Computed values

monoclinic AlTlSiTe4 (P2) by HSEsol => calculated minimum direct band gap 1.14 eV, crystallographic density D_x 5.42 g/cc, decomposition energy (negative if stable) 91 meV/atom
orthorhombic RaRbBr3 (Pnma) by HSE => calculated minimum direct band gap 5.03 eV
Tl2AgFeF6 (Fm-3m) by r²SCAN => calculated minimum direct band gap 1.43 eV
monoclinic ZrSeS (P21/m) by HSE => calculated minimum direct band gap 1.50 eV
Rb2NaRhF6 (Fm-3m) by HSE => calculated minimum direct band gap 4.52 eV
cubic TaLi3Te4 (P-43m) by HSE => calculated minimum direct band gap 2.79 eV
tavorite LiMgSO4F by HSE => calculated minimum direct band gap 8.28 eV
tetragonal SnMg4BaSb2 (P4/mmm) by HSEsol => calculated minimum direct band gap 0.68 eV, crystallographic density D_x 4.37 g/cc, decomposition energy (negative if stable) 36 meV/atom